compound & symmetry & system & method & γ$_{surf}$ [J m-2] \\
\hline
MnP-type palladium monogermanide (001) & Pnma & 9.5 Å film & DFT (PBE) & 1.18 \\
TiAg (100) & P4/nmm & 7.1 Å film & r2SCAN meta-GGA & 1.81 \\